DFT results

We ran DFT-PBE on MnVO3 in R-3 (at 3 GPa) and found that its maximum local spin moment is 4.034 μB.
We ran DFT-r2SCAN on WC-type HfS in P-6m2 and found that its cell volume per atom is 17.0 Å³ per atom.